First-principles data

| compound | space group | functional | result |
|---|---|---|---|
| Nb2VB4 | Immm | DFT-r2SCAN | ρλ along the worst axis 13.1 ×10⁻¹⁶ Ω m² |
| SeZr3 | P42/n | DFT-r2SCAN | ρλ along the worst axis 42.7 ×10⁻¹⁶ Ω m² |
| Ag4ZnIn | C2/m | DFT-r2SCAN | ρλ along the worst axis 13.9 ×10⁻¹⁶ Ω m² |
| Co8Sc3Ti | R3m | DFT-r2SCAN | ρλ along the worst axis 14.9 ×10⁻¹⁶ Ω m²; current spin polarisation P 32 % |
| Zr2NiPt | P21/m | DFT-r2SCAN | ρλ along the worst axis 24.0 ×10⁻¹⁶ Ω m² |
| Ga3In5 | Cmmm | DFT-r2SCAN | ρλ along the worst axis 9.40 ×10⁻¹⁶ Ω m² |
| LaMg5Sc4 | P4/mmm | DFT-r2SCAN | ρλ along the worst axis 27.5 ×10⁻¹⁶ Ω m²; current spin polarisation P 6 % |
| Mg8PdZn3 | P2 | DFT-r2SCAN | ρλ along the worst axis 29.8 ×10⁻¹⁶ Ω m² |
| NZr6 | P-31m | DFT-r2SCAN | ρλ along the worst axis 24.7 ×10⁻¹⁶ Ω m² |
| Bi3GaPd12 | P4/mmm | DFT-r2SCAN | ρλ along the worst axis 32.9 ×10⁻¹⁶ Ω m² |
| Ag5Al2Ga | Immm | DFT-r2SCAN | ρλ along the worst axis 13.2 ×10⁻¹⁶ Ω m² |
| La6InGa | P4/mmm | DFT-r2SCAN | ρλ along the worst axis 14.9 ×10⁻¹⁶ Ω m²; current spin polarisation P 0.0 % |
| Mn2GaN | C2/m | DFT-r2SCAN | ρλ along the worst axis 21.8 ×10⁻¹⁶ Ω m² |
| Ca2Rh4SbSn3 | P-4m2 | DFT-r2SCAN | ρλ along the worst axis 37.9 ×10⁻¹⁶ Ω m² |
| La2Pd2Sr | P4/mbm | DFT-r2SCAN | ρλ along the worst axis 24.4 ×10⁻¹⁶ Ω m² |
| Ni4Sc2Zn3 | Cmce | DFT-r2SCAN | ρλ along the worst axis 30.5 ×10⁻¹⁶ Ω m² |
| Cu2Ga3La2 | Cmcm | DFT-r2SCAN | ρλ along the worst axis 21.7 ×10⁻¹⁶ Ω m² |
| Cu4Mg11Zn9 | Cmmm | DFT-r2SCAN | ρλ along the worst axis 16.1 ×10⁻¹⁶ Ω m² |
| AsBi2Hf4Sb | P-3m1 | DFT-r2SCAN | ρλ along the worst axis 56.1 ×10⁻¹⁶ Ω m² |
| Zr3Rh2PdZnAl2 | Amm2 | DFT-r2SCAN | ρλ along the worst axis 40.0 ×10⁻¹⁶ Ω m² |
| Au4InSn3 | P2/c | DFT-r2SCAN | ρλ along the worst axis 9.70 ×10⁻¹⁶ Ω m² |
| D019 GaMn3 | P63/mmc | DFT-r2SCAN | ρλ along the worst axis 19.9 ×10⁻¹⁶ Ω m²; current spin polarisation P 22 % |
| Pt4Rh5 | I4/mmm | DFT-r2SCAN | ρλ along the worst axis 4.18 ×10⁻¹⁶ Ω m² |
| Bi2RhSr6 | P-62m | r2SCAN+rVV10 | ρλ along the worst axis 209 ×10⁻¹⁶ Ω m² |